Computed values

Compound  Space group  Functional  Result
Ba2Pd2Au  Immm, no. 71  r²SCAN  Bader partial charge averaged over Ba sites 1.21 e; Bader partial charge averaged over Pd sites -0.78 e; Bader partial charge averaged over Au sites -0.85 e
Li8FeO6  P-1, no. 2  r2SCAN+U shifted to the HSE06 gap  static index of refraction (electronic only) 2.01; electronic dielectric constant 4.04; refractive index at a wavelength of 589 nm 2.21; Δn (long-wavelength limit) 0.259; birefringence value (Δn) at λ = 589 nm 0.442; energy at which direct absorption first reaches 1 per micrometre 2.57 eV
ScIrPdIn  F-43m, no. 216  r²SCAN  V/N 17.0 A^3/atom
Cs2SiBrCl5  I4mm, no. 107  r2SCAN+rVV10  electron density-of-states effective mass 0.59 m0; electron effective density of states (Nc) at room temperature 1.1e+19 cm^-3; CB1–CB2 separation 3.17 eV; mh 2.3 m0; DOS effective mass m*_DOS (holes) 3.9 m0; Nv at room temperature 2e+20 cm^-3
Sc4Ru3Cu  P4/mmm, no. 123  r²SCAN  plasma energy ħω_p 4.82 eV; RMS Fermi velocity 5.49 ×10⁵ m/s; ρ0 × λ 12.9 ×10⁻¹⁶ Ω m²; ωp,min 4.68 eV; Drude plasma energy (maximum over directions) 5.09 eV; product of resistivity and electron mean free path along the most favourable axis 12.9 ×10⁻¹⁶ Ω m²
TiAuZn  P-6m2, no. 187  r²SCAN  net spin moment 0.00 Bohr magnetons per atom
CsPuVCl6  P312  r2SCAN+U  magnitude of e²qQ/h at the V site 0.229 MHz; max. NQR freq. (V) 0.047 MHz; Vzz(Cl) -5.36 ×10²¹ V/m²; asymmetry parameter of the electric field gradient at Cl 0.62; magnitude of e²qQ/h at the Cl site 10.6 MHz; max. NQR freq. (Cl) 5.62 MHz
FrTaF6  R-3  r²SCAN  effective mass of electrons in the (001) plane 26 m0; electron m* (∥ c) 28 m0